formula & symmetry & system & method & remark & result \\
\hline
Mg-Y-Al compound MgYAl$_{4}$ & P$\bar{3}$m1, trigonal & (10$\bar{1}$0) surface plane, 9.5 Å thick layer & DFT-r2SCAN & - & density of states within about 0.2 eV of the Fermi energy 0.523 states/eV per atom \\
Ga$_{6}$Al$_{4}$AsN$_{3}$P$_{6}$ & C2, monoclinic & - & PET-OMAD-S (machine-learned potential) & - & average volume per atom 17.1 Å³ per atom \\
Nb-Mo-Ru compound Nb$_{5}$Mo$_{4}$Ru & P4/mmm, tetragonal & (110) surface plane, 9.0 Å thick layer & PET-MAD-S 1.6 (machine-learned potential) & - & surface energy per unit area 2.63 J m⁻² \\
Sn3Ge4S3Te4 & Cm & - & DFT-PBEsol & - & enthalpy of formation -0.23 eV/atom \\
Ni-Ga-Al compound Ni$_{6}$Ga$_{8}$Al & R$\bar{3}$, rhombohedral & - & HLE17 & - & density of states within about 0.4 eV of the Fermi energy 0.275 states/eV per atom \\
Fe-Co-Al compound Fe$_{2}$CoAl & Pmmm, orthorhombic & - & vdW-DF2 & - & density of states within about 0.4 eV of the Fermi energy 0.771 states/eV per atom; spin polarisation of the electronic states near the Fermi level -16.64 %; maximum local spin moment 2.416 Bohr magnetons \\
Co-Ni-Cu compound CoNiCu$_{3}$ & I4mm, tetragonal & - & DFT-HSE06 & doubtful: the cells may be in different spin or electronic states, so their differences needn't come from the stated change & net magnetic moment μ 0.51 μB per atom \\
TaP & I41md & (100) surface, 8.3 Å film & DFT-HSE06 & doubtful: it includes the strain energy of another functional's geometry & surface energy per unit area 3.14 J m⁻² \\
Cs2RbMnO4 & Imm2 & (100) surface, 15.7 Å film & GAM & doubtful: it includes the strain energy of another functional's geometry & surface energy per unit area 0.33 J m⁻² \\
B20 PtAl & P213 & Mn substituting for Pt, 6.25% Mn & DFT-r2SCAN & - & density of states within about 0.4 eV of the Fermi energy 0.164 states/eV per atom; spin polarisation of the electronic states near the Fermi level -31.73 %; total magnetic moment per cell 4.24 Bohr magnetons; maximum local spin moment 3.919 Bohr magnetons \\
YRuIn3 & Pm-3m & neutral Y vacancy, 30-atom cell & r2SCAN+SOC & - & density of states within about 0.4 eV of the Fermi energy 0.476 states/eV per atom \\
CuPt-ordered Ga$_{2}$PAs & - & (11$\bar{2}$0) surface plane, 3.9 Å thick layer & DFT-r2SCAN & - & surface energy per unit area 0.62 J m⁻² \\
BiSF & P3m1 & sheet, 1 layer & rev-vdW-DF2 & doubtful & electron affinity χ 5.20 eV \\
BaAg2BiAs & P4/nmm & (100) surface, 9.4 Å film & DFT-HSE06 & - & vacuum work function 3.75 eV \\
Fe2PtPd & P2/m & Ga substituting for Fe (site 1 of 3), 1 in 16 & DFT-PBEsol & - & density of states within about 0.4 eV of the Fermi energy 0.746 states/eV per atom; spin polarisation of the electronic states near the Fermi level -45.24 %; total magnetic moment per cell 48.85 Bohr magnetons; maximum local spin moment 2.947 Bohr magnetons \\
barium selenide (Ba$_{2}$Se$_{3}$) & P$\bar{1}$, triclinic & - & DFT-HSE06 & - & theoretical E$_{g}$ 2.08 eV \\